At the PBEsol+U level, the (100) facet of Rb<sub>2</sub>CrCl<sub>4</sub> [I4/mmm, tetragonal] (thickness t = 9.9 Å) (remark: doubtful: it includes the strain energy of another functional's geometry) shows a surface energy of 0.2 J/m2.
At the MACE-MPA-0+D3(BJ) (machine-learned potential) level, the (010) facet of BeZnTe<sub>2</sub> [Pna2<sub>1</sub>, orthorhombic] (thickness t = 4.1 Å) shows a surface energy of 0.4 J/m2.
According to r2SCAN, the (010) facet of CsAsH<sub>2</sub> [Cm, monoclinic] (thickness t = 5.9 Å) has a surface energy of 0.2 J/m2.
According to PBEsol, the (11-20) facet of IrB [P-6m2, hexagonal] (thickness t = 7.5 Å) has a surface energy of 2.6 J/m2.